{"formula": "Ta₄CoNi", "sg": "F222", "xc": "PET-OMat-S (machine-learned potential)", "energy relative to the Cmme order [meV/atom]": -1.719}